Calculations on BaTe3O8 (C2/c, #15) with DFT-HSE06 yield a calculated minimum direct band gap of 4.24 eV, a calculated Eg^SOC of 4.19 eV, a mass density of 5.56 g cm⁻³ and an energy above the lowest-energy combination of other phases of 8 meV per atom. With DFT-r2SCAN, we obtain for Zr6PdZn (I4/mmm, #139) an elastic shear modulus of 44 GPa and an E-modulus of 117 GPa. Calculations on HfTiNi6 (P63/mmc, #194) with DFT-r2SCAN yield a volume per atom of 12.0 Å³ per atom. With DFT-r2SCAN, we obtain for a (001)-oriented surface of Ti3BiTe (P4/nmm, #129) a work function φ of 4.15 eV. Calculations on a (102)-oriented surface of MgHg2CdTe4 (I-4, #82) with DFT-r2SCAN yield an E_surf of 0.23 J m-2. Calculations on Nd5Co21B4 (P6/mmm) with DFT-r2SCAN yield a mass density of 8.49 g cm⁻³, an energy above the lowest-energy combination of other phases of 70 meV per atom and an electronic density of states at the Fermi level N(EF) of 0.75 per eV per atom. Calculations on a (111)-oriented surface of Pd2Ge (I4/mmm, #139) with DFT-r2SCAN yield an E_surf of 1.14 J m-2. Calculations on Co2MnAl (Fm-3m, #225) with r2SCAN, from the optical spectrum yield a ħω_p (Drude) of 2.32 eV. With r2SCAN+rVV10, we obtain for K2Pd3Se4 (Fddd) a bulk modulus B0 of 28 GPa. With DFT-r2SCAN, we obtain for Ag5Al6 (C2/m, #12) an intrinsic London penetration depth from r²SCAN, with any correction for spin-orbit coupling of 36 nm, a coherence length ξ of the defect-free superconductor from r2SCAN, with any correction for spin-orbit interaction of 4313 nm, a product λ⟨ω²⟩ of EPC constant and mean square phonon frequency in r2SCAN, with any SOC correction of 212 meV² and a logarithmic average phonon frequency ω_log of 17.5 meV. Calculations on a (010)-oriented surface of AgBiW2O8 (C2/m, #12) with DFT-r2SCAN yield an E_surf of 0.35 J m-2. Calculations on AgGaSeS (Cc, #9) with phonons at Γ and the response to a field (r2SCAN+rVV10) yield an AMSET input static dielectric constant ε0 of 9.8 and an effective polar phonon frequency in energy units of 28 meV. Calculations on Ag2InGaO4 (P-3m1, #164) with TASK yield a calculated difference between the minimum direct gap and the fundamental gap with the TASK functional of 0.85 eV. With r2SCAN+rVV10, we obtain for MgSbF5 (P-1, #2) a magnetic moment per atom of 0.00 μ_B/atom. Calculations on Rb2HgSnSe4 (I-42m, #121) with r2SCAN+rVV10 yield a formation energy of -0.89 eV atom⁻¹. Calculations on RbGeIO6 (P312, #149) with DFT-HSE06 yield a calculated minimum direct band gap of 4.78 eV.